[PBEsol] GeSb₂Te₄ [R3̄m], antimony-site bismuth (Bi_Sb), 1 in 8: substitution energy E_sub = 0.0 eV
[PBEsol] Hf₃TiC₄ [Cmmm], titanium-site manganese (Mn_Ti), 1 in 4 (remark: doubtful): substitution energy E_sub = 3.1 eV
[PET-OMat-S+D3(BJ) (machine-learned potential)] MgZn2S2Se [P3m1], P substituting for Se, under +1.5% of biaxial strain in the (0001) plane (on the ordered crystal's own axes), 1 in 4: substitution energy E_sub = 1.9 eV
[PBEsol] K₅Te₃ [P1̄], tellurium-site bismuth (Bi_Te) (10-fold site), 1 in 12 (remark: doubtful: it includes the strain energy of another functional's geometry): substitution energy E_sub = 2.1 eV
[WC] TiNbC₂ [R3̄m], titanium-site tungsten (W_Ti), 1 in 7 (remark: doubtful: it includes the strain energy of another functional's geometry): substitution energy E_sub = 1.9 eV
[PBE] SrCa2Cu3O6 [P2/m], F substituting for O (site 1 of 2), 1 in 12: substitution energy E_sub = -1.4 eV
[PBE] MoS₂, sulfur-site bromine (Br_S) in a sheet, 1 in 24 (remark: doubtful: it includes the strain energy of another functional's geometry): substitution energy E_sub = 1.7 eV
[PET-OMAD-S (machine-learned potential)] 4H-Ag [P63/mmc], Cd substituting for Ag (site 2 of 2), 1 in 36: substitution energy E_sub = -0.2 eV
[WC] rock-salt NaCl [Fm-3m], Br substituting for Cl, 1 in 16 (remark: doubtful: it includes the strain energy of another functional's geometry): substitution energy E_sub = 0.4 eV
[SevenNet-l3i5 (machine-learned potential)] Co3NiB2 [Cmmm], Fe substituting for Co (site 3 of 3), 1 in 18: substitution energy E_sub = -0.2 eV
[PBEsol] tetragonal KNbO₃, potassium-site strontium (Sr_K), 1 in 8 (remark: doubtful): substitution energy E_sub = -2.6 eV
[PBEsol] Li₁₅Si₄ [I4̄3d], silicon-site arsenic (As_Si), 1 in 8: substitution energy E_sub = -1.9 eV